Calculations on an In atom (bonded to 5 O at 2.10 to 2.27 Å) in amorphous InGaZnO4 (defect-free, quenched sample 3) with DFT (r2SCAN) (remark: such values missed their lab check, which had only other elements; a learned potential made the glass) yield a C_Q(¹¹⁵In) of 93 MHz and a η$_Q$ of 0.73.